Simulation summary

* solid Si6Cl12 (SMILES Cl[Si]1(Cl)[Si](Cl)(Cl)[Si](Cl)(Cl)[Si](Cl)(Cl)[Si](Cl)(Cl)[Si]1(Cl)Cl), molecular crystal, space group C2/c, 2 formula units per primitive cell: rev-vdW-DF2 density 1.874 g/cm³, lattice constant along the unique axis 9.676 Å, lowest optical phonon wavenumber at Γ 22 cm-1
* tetragonal (P42/nmc) HfO2 with Sr on 3.12% of the cation sites and compensating vacancies on 1.56% of the O sites, clamped to the polar phase's (111) plane at +2% biaxial strain, in its own lowest orientation, one quasi-random Hf31SrO63 cell: PBEsol (remark: not checked against measurements; the tetragonal cell is distorted, and is tetragonal only on average) shortest edge of the pseudocubic cell 5.083 Å, middle edge of the pseudocubic cell 5.099 Å, longest edge of the pseudocubic cell 5.212 Å
* Cd interstitial in a-SiO2, averaged over the lowest-energy site in each cell: DD-PBE0 on r²SCAN geometries (remark: not checked against measurements; a learned potential made the glass) transition level above valence band (+2/+1) 4.71 eV, transition level above valence band (+1/0) 5.25 eV
* two H sitting in one O vacancy of amorphous In-Ga-Zn oxide having In:Ga:Zn = 4:2:3, averaged over sites, Fermi level at EC, chemical potentials from ½O2 and ½H2: DD-PBE0 (remark: a learned potential made the glass; not checked against measurements) formation energy (charge +2) 2.94 eV, formation energy (charge 0) 3.82 eV